Calculated properties

With evGW0@r2SCAN, we obtain for Al2 Ga1 Sb3 (P3m1, trigonal) (under 6 GPa pressure) a calculated bandgap of 1.49 eV.